First-principles data

SiC [Imm2], Ga incorporated on the Si sublattice (Ga_Si) (site 2 of 3), on 1 of 15 sublattice sites by SevenNet-0 (machine-learned potential) => substitution energy 0.2 eV